Sn2TaZrS8 in P2/m, no. 10 / LDA / mean density of states in a window of roughly ±0.4 eV centred on EF 0.223 states/eV per atom
CsUAuTe3 in Cmcm / PBEsol+SOC / mean density of states in a window of roughly ±0.4 eV centred on EF 0.939 states/eV per atom / largest local magnetic moment (spin contribution) 1.750 μ_B / largest orbital moment magnitude on any atom 2.717 μ_B
CuNi2Sc3 in P-3m1, no. 164 / WC / mean density of states in a window of roughly ±0.4 eV centred on EF 0.728 states/eV per atom
Pd7Nb6 in R-3m, no. 166 / HSE06 / mean density of states in a window of roughly ±0.4 eV centred on EF 0.867 states/eV per atom
La4Li4SiGe3 in C2 / PBEsol / mean density of states in a window of roughly ±0.4 eV centred on EF 0.831 states/eV per atom / Voigt–Reuss–Hill shear modulus 18.11 GPa / Young's modulus E in the Hill approximation 48.65 GPa / ν (Hill average) 0.343 / longitudinal acoustic velocity (polycrystalline average) 3.892 km/s / polycrystalline shear wave velocity 1.903 km/s
NbZr2Hf2S10 in P3m1, no. 156, +1% biaxial strain in the (0001) plane / rev-vdW-DF2 / mean density of states in a window of roughly ±0.4 eV centred on EF 0.220 states/eV per atom / E_strained − E_unstrained 2.180 meV per atom / average in-plane stress (tensile positive) 1.575 GPa
C12H12Cl4AuN2 in P-1, no. 2 / LDA / mean density of states in a window of roughly ±0.4 eV centred on EF 0.125 states/eV per atom
Ni12Hf2Si7 in P-3, no. 147 / vdW-DF-cx / mean density of states in a window of roughly ±0.4 eV centred on EF 0.501 states/eV per atom
Bi2SbSe4 in Imma / MS-PBEl / mean density of states in a window of roughly ±0.4 eV centred on EF 0.342 states/eV per atom
WMoO5 in Pmma / HSE06 / mean density of states in a window of roughly ±0.4 eV centred on EF 0.345 states/eV per atom
Pt4Se7Te in P3m1, no. 156 / N12 / mean density of states in a window of roughly ±0.4 eV centred on EF 0.309 states/eV per atom
Ag12Bi3Sn in P4/mmm / r²SCAN+D3(BJ) / mean density of states in a window of roughly ±0.4 eV centred on EF 0.294 states/eV per atom